Simulation summary

ordered Hf$_{0.5}$Zr$_{0.5}$O$_2$ [Pc], uniaxial [010] strain of +1.6%
functional: PBE
hole conductivity effective mass (directional harmonic mean): 2.056 m0
strain energy per atom: 2.127 meV per atom
σ$_{uniaxial}$ (tensile > 0): 3.978 GPa